Computed values

Within r²SCAN, AlIr$_2$La$_6$ (#71) is found to have a formation energy per atom of -0.56 eV per atom. Be$_2$ScCN (#156) was studied in r²SCAN, where its formation energy per atom equals -0.96 eV per atom. AgBS$_3$ (#14) was studied in r²SCAN, where its formation energy per atom equals -0.29 eV per atom. SnMgLi$_2$ (#194) was studied in GGA-PBE, where its formation energy per atom equals -0.32 eV per atom. dolomite-type MgCdC$_2$O$_6$ (#148) was studied in r²SCANh, where its formation energy per atom equals -1.88 eV per atom. Rb2NiMnBr6 (Fm-3m) was studied in r²SCAN+U+rVV10, where its formation energy per atom equals -1.36 eV per atom. SrBiF6 (C222) was studied in r²SCAN, where its formation energy per atom equals -2.99 eV per atom. Within r²SCAN, RaSrAt4 (Pm) is found to have a formation energy per atom of -1.71 eV per atom. SnBa (#19) was studied in GGA-PBE, where its formation energy per atom equals -0.67 eV per atom. Within r²SCAN+rVV10, LaCI (#12) is found to have a formation energy per atom of -1.10 eV per atom. Within r²SCAN, CsRbPd (F-43m) is found to have a formation energy per atom of 0.09 eV per atom. Fe$_2$Co$_2$Sr$_4$O$_{11}$ (#71) was studied in r²SCAN, where its formation energy per atom equals -2.18 eV per atom. PbCu2SiS4 (P3121) was studied in r²SCAN+rVV10, where its formation energy per atom equals -0.58 eV per atom. Within r²SCAN, CuS$_2$ (#62) is found to have a formation energy per atom of -0.11 eV per atom. HfIr2Be2 (I4/mmm) was studied in r²SCAN, where its formation energy per atom equals -0.70 eV per atom. CoGeAs (#14) was studied in r²SCAN, where its formation energy per atom equals -0.11 eV per atom. Within HSE, Li2CuSb (F-43m) is found to have a formation energy per atom of -0.53 eV per atom. Within r²SCAN+rVV10, LiBaBi (P63/mmc) is found to have a formation energy per atom of -1.03 eV per atom. Within r²SCAN, Na3Au2O4F (C2/m) is found to have a formation energy per atom of -1.29 eV per atom. I$_6$BrCl (#1) was studied in r²SCAN+D4, where its formation energy per atom equals -0.05 eV per atom. cubic In$_2$ZnS$_4$ was studied in r²SCAN, where its formation energy per atom equals -0.83 eV per atom. FeMn$_8$Ge (#129) was studied in r²SCAN, where its formation energy per atom equals -0.03 eV per atom. Within r²SCAN, VLiK$_2$O$_4$ (#12) is found to have a formation energy per atom of -2.45 eV per atom. Within r²SCAN+rVV10, KCuHgC$_3$N$_3$ (#166) is found to have a formation energy per atom of 0.12 eV per atom. BiCs$_5$Te (#6) was studied in GGA-PBE, where its formation energy per atom equals -0.57 eV per atom. Within GGA-PBE, Li2ZnB2 (P-6m2) is found to have a formation energy per atom of -0.13 eV per atom. AgCs$_3$Te$_2$ (#167) was studied in r²SCAN, where its formation energy per atom equals -1.01 eV per atom. VCrScO$_7$ (#1) was studied in r²SCAN+U, where its formation energy per atom equals -2.45 eV per atom. V$_4$Co$_3$CaO$_{12}$ (#148) was studied in r²SCAN+U, where its formation energy per atom equals -2.21 eV per atom. FeNa$_2$TeO$_6$ (#146) was studied in r²SCAN+U, where its formation energy per atom equals -1.56 eV per atom. Within r²SCAN, Sc$_2$PbSe$_4$ (#166) is found to have a formation energy per atom of -1.51 eV per atom. MnLi$_4$N$_5$ (#147) was studied in GGA-PBE, where its formation energy per atom equals -0.29 eV per atom.